crystal & method & remark & peak electron drift velocity [10⁷ cm/s] & applied field needed to bring electrons to 90% of their highest drift velocity [kV/cm] & electron drift mobility in the field direction from Monte Carlo simulation [cm² V⁻¹ s⁻¹] & average carrier energy for electrons under a 100 kV/cm applied field [eV] & average electron velocity over the first 50 nm at 100 kV/cm [10⁷ cm/s] & electron drift velocity under an applied field of 100 kV/cm [10⁷ cm/s] \\
\hline
wurtzite-derived Zn$_3$MoN$_4$ & ensemble Monte Carlo (on r2SCAN's valleys corrected by HSE06) & with couplings borrowed from higher states & 0.70 & 1000 & 25 & 0.045 & 0.20 & 0.20 \\